Computed values

formula, system, functional, remark, "E(+2/+1) − Ev, orthorhombic Hf0.5Zr0.5O2 [eV]", transition level below conduction band of orthorhombic Hf0.5Zr0.5O2 (+2/+1) [eV], thermodynamic charge-state transition energy (+2/+1) measured from the valence band top of amorphous SiO2 [eV], trap level (+2/+1) below EC of a-SiO2 [eV]
O vacancy near the interface of orthorhombic Hf0.5Zr0.5O2(100) on amorphous SiO2, "distance from interface 2 into o-Hf0.5Zr0.5O2: 1.8 Å, site bonded to 1 hafnium and 2 zirconium atoms", hybrid DFT (HSE06), one site in one model; not converged with the cell's size; this method missed its lab check, 3.79, 1.78, 4.22, 3.25